Simulation summary

baddeleyite (zirconia), platinum dopant on a zirconium site, charge +2, spin 1, about C1 symmetry, nucleus: Zr with 7 O at 2.06 to 2.26 Å, 4.33 Å from the atom with the most spin by DD-PBE0 on HSE06 geometries (remark: hardly checked against measurements for such a metal; a lower, rearranged state exists; the isotropic part is numerically unsure by about 3 MHz; the isotropic part lacks core polarization) => a_iso(⁹¹Zr) -5.51 MHz
HfZrO4 [Pc], Sr on Hf's site next to interstitial H, polar orthorhombic phase, Hf and Zr in alternate (001) planes, charge 0, spin 1/2, about C1 symmetry, nucleus: Zr with 7 O at 2.02 to 2.29 Å, 4.02 Å from the atom with the most spin by DD-PBE0 on HSE06 geometries (remark: this charge is never the stable one; the isotropic part is numerically unsure by about 3 MHz; the isotropic part lacks core polarization) => a_iso(⁹¹Zr) -16.0 MHz